{"compound": "near-interfacial O vacancy in the Al2O3/In0.5Ga0.5As(001) heterostructure (As-terminated substrate)", "system": "1.8 Å into the amorphous Al2O3 from interface 1, the upper As-terminated (001) face of In0.5Ga0.5As against Al2O3, total charge 0, reaction: the O vacancy + H2 → 2 H on its cations", "method": "r²SCAN", "remark": "one path at one site in one model; not checked against measurements", "forward barrier [eV]": 0.11, "reverse barrier [eV]": 1.87, "reaction energy (final less initial state) [eV]": -1.76}
{"compound": "O vacancy near the interface of SiO2 on Si-strained Si0.75Ge0.25(001)", "system": "5.7 Å into the amorphous SiO2 from interface 1, total charge 0, reaction: Si-Si + HF → Si-F + H-Si", "method": "r²SCAN+rVV10", "remark": "one path at one site in one model; the reactants have a lower arrangement; not checked against measurements", "forward barrier [eV]": 1.23, "reaction energy (final less initial state) [eV]": -2.49}